Calculated properties

When an In atom (bonded to 4 O at 2.01 to 2.10 Å) in amorphous mixed oxide of indium, gallium and zinc in the atomic proportions 2:3:1 (defect-free, melt-quenched sample 4) is calculated with r²SCAN with semicore states (remark: such values missed their lab check, which had only other elements; a learned potential made the glass), the C_Q(¹¹⁵In) is -349 MHz.
We ran LAK on r²SCAN geometries on an In atom (bonded to 5 O at 2.06 to 2.22 Å) in amorphous In-Ga oxide (In:Ga = 2:1) (defect-free, quenched sample 6) (remark: such values missed their lab check, which had only other elements; a learned potential made the glass; the sign means little, as η is near 1) and found that its C_Q(¹¹⁵In) is -175 MHz.
We ran HSE06 on r²SCAN geometries on an In atom (neighbours O at 2.07, 2.13, 2.17, 2.29 and 2.31 Å; H at 1.87 Å; nearest metal Zn at 3.22 Å; 1.87 Å from the defect) at an O vacancy holding two H (charge 0; as two H on metals; the missing O was bonded to 4 In; nearest metals In at 1.9 Å, In at 2.1 Å, In at 2.4 Å, In at 2.6 Å and In at 3.4 Å) in indium zinc oxide (amorphous, 2 In per 1 Zn) (remark: such values missed their lab check, which had only other elements; a learned potential made the glass) and found that its C_Q(¹¹⁵In) is -203 MHz and its asymmetry parameter η of the electric field gradient tensor is 0.82.
We ran r2SCAN on an In atom (bonded to 5 O; 3.33 Å from the defect) at interstitial H (charge +1; as a hydroxyl; nearest metals In at 2.5 Å, In at 2.6 Å, In at 2.7 Å, In at 2.8 Å and Zn at 2.9 Å) in indium zinc oxide (amorphous, 5 In per 1 Zn) (remark: such values missed their lab check, which had only other elements; a learned potential made the glass) and found that its C_Q(¹¹⁵In) is 119 MHz and its asymmetry parameter η of the electric field gradient tensor is 0.81.
When an In atom (bonded to 6 O; 3.91 Å from the defect) at an O vacancy (charge +2; the missing O was bonded to 1 In and 2 Ga; nearest metals Ga at 2.1 Å, Ga at 2.2 Å, In at 2.8 Å, In at 3.4 Å and In at 3.5 Å) in amorphous mixed oxide of indium, gallium and zinc in the atomic proportions 3:1:1 is calculated with LAK on r²SCAN geometries (remark: such values missed their lab check, which had only other elements; a learned potential made the glass), the C_Q(¹¹⁵In) is -186 MHz.
When an In atom (neighbours O at 2.10, 2.11, 2.12 and 2.16 Å; H at 1.99 Å; nearest metal In at 3.09 Å; 1.99 Å from the defect) at an O vacancy holding two H (charge 0; as two H on metals; the missing O was bonded to 4 In; nearest metals In at 2.0 Å, In at 2.2 Å, In at 2.3 Å, In at 2.4 Å and In at 3.3 Å) in amorphous In2O3 is calculated with HSE06 on r²SCAN geometries (remark: such values missed their lab check, which had only other elements; a learned potential made the glass), the C_Q(¹¹⁵In) is -158 MHz and the asymmetry parameter η of the electric field gradient tensor is 0.12.